First-principles data

Formula & Space group & Method & Relative spread of the superconducting gap Δ$_k$ across the Fermi surface in r2SCAN [%] & Intrinsic coherence length ξ$_0$ from r²SCAN [nm] & Intrinsic London penetration depth calculated with r²SCAN [nm] & λ⟨ω²⟩ [meV²] & Logarithmic moment ω$_{log}$ of the Eliashberg spectral function at the r2SCAN level [meV] \\
\hline
BaErCd$_4$ & P6/mmm, no. 191 & DFT-r2SCAN & 68 & 433 & 76 & 42.5 & 6.9 \\